DFT results

crystal	space group	method	volume [Å³ per atom]
ordered PtGe$_{0.25}$Si$_{0.75}$	Pm	GGA-PBE	15.8
ordered Ta$_{0.2}$Nb$_{0.8}$P	Amm2	GGA-PBEsol	15.6
InBSb2	R3m	GGA-PBEsol	25.6
ordered CdS$_{0.625}$Se$_{0.375}$	P3m1	PET-OMat-S (machine-learned potential)	27.5